Simulation summary

Within DFT-r2SCAN, N on O's site next to interstitial H in beta-Ga2O3 in C2/m (on the O site with 3 Ga neighbours at a mean 1.87 Å, net spin 0 μB at charge +2 and 1 μB at charge +1, in a metastable form at charge +1) (remark: one charge is never the lowest (negative U); the pair isn't bound at some charges; the host also self-traps holes; such barriers missed their lab check, and real ones can be far lower) is found to have an E_b,p (classical, CC diagram, q = +1 before capture) of 0.56 eV.
The C–Cl complex (C_Si–Cl_C) in 4H-SiC (on the hexagonal site of C and the quasi-cubic site of Si, net spin 1 μB at charge +2 and 0 μB at charge +1, in a metastable form at charge +2) was studied in DFT-HSE06 (remark: such barriers missed their lab check, and real ones can be far lower), where its E_b,p (classical, CC diagram, q = +1 before capture) equals 0.46 eV and its Marcus barrier for valence-band hole capture by the +1 charge state equals 0.96 eV.